Q: What does r²SCAN give for VTaC [P31m]?
A: The heat of formation is -0.59 eV atom⁻¹.

Q: What does r2SCAN+rVV10 give for NiAgIn4 [P4/mmm]?
A: The heat of formation is -0.12 eV atom⁻¹.

Task: estimate the GGA-PBEsol result for NaCsTe [P-6m2].
Answer: heat of formation -0.93 eV atom⁻¹

Q: What does r²SCAN give for Al₂Cu₂Ru [Cm]?
A: The heat of formation is -0.31 eV atom⁻¹.

Q: What does OFR2 give for TaPd2Zn [P4/mmm]?
A: The heat of formation is -0.44 eV atom⁻¹.

Q: What does WC give for ScHgOSe [C2/m]?
A: The heat of formation is -1.95 eV atom⁻¹.

Q: What does GGA-PBEsol give for CdPdMgBa [R3m]?
A: The heat of formation is -0.41 eV atom⁻¹.

Task: estimate the RPA@r2SCAN result for PbNiScLi [F-43m] (remark: doubtful: it includes the strain energy of another functional's geometry).
Answer: heat of formation -0.45 eV atom⁻¹

Task: estimate the r²SCAN result for TiTa₂HfN₂ [Pm].
Answer: heat of formation -1.23 eV atom⁻¹

Task: estimate the rev-vdW-DF2 result for V2Ru3Zn [P4/mmm].
Answer: heat of formation -0.30 eV atom⁻¹

Q: What does SevenNet-l3i5 (machine-learned potential) give for kesterite SnZnAg₂Te₄?
A: The heat of formation is -0.24 eV atom⁻¹.

Task: estimate the HSE06 result for AuGaSTe [I212121].
Answer: heat of formation -0.33 eV atom⁻¹